Calculated properties

We ran HSE06 hybrid DFT on a (10-10) thin film of Mn2AlO6 (around 8 Å in thickness, indices relative to the ordered structure's axes, outermost Mn exchanged for Zn) and found that its DOS within ~0.2 eV of EF is 0.154 states/eV per atom and its largest single-site spin moment (m_max) is 2.516 μB.

We ran r2SCAN+SOC on a (11-20)-oriented surface of TaW2MoN4 in P-6m2 (7.1 Å thick) and found that its DOS within ~0.2 eV of EF is 0.505 states/eV per atom.

We ran DFT-LDA on a (001)-oriented surface of Ca3Zn2Si4 in C2/m (16.2 Å thick) and found that its DOS within ~0.2 eV of EF is 0.434 states/eV per atom.

When InBi2Te4 in R-3m is calculated with HSE06+D3(BJ), the DOS within ~0.2 eV of EF is 0.428 states/eV per atom.

When a (110) thin film of TiNiCuAl (ca. 8 Å thick) is calculated with HSE06 hybrid DFT, the DOS within ~0.2 eV of EF is 0.362 states/eV per atom.

We ran DFT-LDA on a (110)-oriented surface of YRhPdZn in F-43m (4.5 Å thick) and found that its DOS within ~0.2 eV of EF is 0.451 states/eV per atom.

When a (101)-oriented surface of BaCaSb in P4/nmm (12.9 Å thick) is calculated with DFT-LDA, the DOS within ~0.2 eV of EF is 1.013 states/eV per atom.

We ran r2SCAN meta-GGA on a (110)-oriented surface of Co2Ni in I4/mmm (5.2 Å thick) and found that its DOS within ~0.2 eV of EF is 0.783 states/eV per atom, its degree of spin polarisation around EF is -66.83 % and its largest single-site spin moment (m_max) is 2.017 μB.

We ran GGA-PBEsol on the (100) surface of CoAg3Cu2 in C2/m (12.3 Å film) and found that its DOS within ~0.2 eV of EF is 0.817 states/eV per atom, its degree of spin polarisation around EF is -63.69 % and its largest single-site spin moment (m_max) is 1.579 μB.

When a (11-20)-oriented surface of Ir3Co4 in R-3m (6.6 Å thick) is calculated with r2SCAN+rVV10 (remark: doubtful), the DOS within ~0.2 eV of EF is 0.904 states/eV per atom and the degree of spin polarisation around EF is -41.99 %.

When Y6In2N in Fm-3m is calculated with WC, the DOS within ~0.2 eV of EF is 0.760 states/eV per atom.

When a (100)-oriented surface of HfTiZnGa in I-4m2 (8.2 Å thick) is calculated with HSE06 hybrid DFT, the DOS within ~0.2 eV of EF is 0.696 states/eV per atom.